* R-phase BiFeO$_{3}$: r2SCAN+U mean vibrational wavenumber of the Bi sublattice 97 cm^-1, mean vibrational wavenumber of the Fe sublattice 248 cm^-1, mean vibrational wavenumber of the O sublattice 380 cm^-1
* BaSr2GaO4F (I4/mcm): DFT (r2SCAN) mean vibrational wavenumber of the Ba sublattice 100 cm^-1, mean vibrational wavenumber of the Sr sublattice 152 cm^-1, mean vibrational wavenumber of the Ga sublattice 255 cm^-1, mean vibrational wavenumber of the O sublattice 363 cm^-1, mean vibrational wavenumber of the F sublattice 244 cm^-1
* HfTi2Pt4Sb4 (I-42m): DFT (r2SCAN) mean vibrational wavenumber of the Hf sublattice 141 cm^-1, mean vibrational wavenumber of the Ti sublattice 235 cm^-1, mean vibrational wavenumber of the Pt sublattice 119 cm^-1, mean vibrational wavenumber of the Sb sublattice 148 cm^-1
* lithium chloride LiCl (P6$_{3}$mc): DFT (r2SCAN) mean vibrational wavenumber of the Li sublattice 321 cm^-1, mean vibrational wavenumber of the Cl sublattice 142 cm^-1